{"compound": "a-HfO2 with an OH site density of 6.7 sites/nm²", "system": "tetrakis(dimethylamido)hafnium adsorbed on a full inhibitor layer of CF3C2H4SH (bound by CF3C2H4SH + OH* → C3H4SF3* + H2O; 3.3 per nm²), 1.19 nm² cell", "method": "transition-state theory on HSE06-D3(BJ)//r²SCAN+rVV10", "remark": "not checked against measurements; one patch of a glass that a learned potential made; with estimated vibrations", "Arrhenius activation energy of molecular desorption (250 °C) [eV]": 0.70, "log10 of the rate constant of molecular desorption in s⁻¹ (150 °C)": 10.7, "log10 of the rate constant of molecular desorption in s⁻¹ (250 °C)": 12.4}